- La4Mg3Ni in P4/mmm: DFT (r2SCAN) mean Bader basin volume (La) 29.8 Å³, mean Bader basin volume (Mg) 28.6 Å³, mean Bader basin volume (Ni) 26.2 Å³
- Ni4Pt3 in I4/mmm: DFT (r2SCAN) mean Bader basin volume (Ni) 10.4 Å³, mean Bader basin volume (Pt) 15.9 Å³
- Bi2AsP in R3m: r2SCAN+rVV10 mean Bader basin volume (Bi) 28.6 Å³, mean Bader basin volume (As) 27.3 Å³, mean Bader basin volume (P) 28.6 Å³
- LaScGe2 in Pnma: DFT (r2SCAN) mean Bader basin volume (La) 24.0 Å³, mean Bader basin volume (Sc) 13.8 Å³, mean Bader basin volume (Ge) 27.9 Å³
- MnNi5 in Amm2: DFT (r2SCAN) mean Bader basin volume (Mn) 10.2 Å³, mean Bader basin volume (Ni) 11.2 Å³
- RbBiHgCl6 in P-31c: r2SCAN+rVV10 mean Bader basin volume (Rb) 29.3 Å³, mean Bader basin volume (Bi) 20.5 Å³, mean Bader basin volume (Hg) 19.9 Å³, mean Bader basin volume (Cl) 35.0 Å³
- La5Ru3Zn2 in I2_13: DFT (r2SCAN) mean Bader basin volume (La) 24.1 Å³, mean Bader basin volume (Ru) 26.7 Å³, mean Bader basin volume (Zn) 19.5 Å³
- VRh6Pd in P4/mmm: DFT (r2SCAN) mean Bader basin volume (V) 8.9 Å³, mean Bader basin volume (Rh) 14.5 Å³, mean Bader basin volume (Pd) 14.1 Å³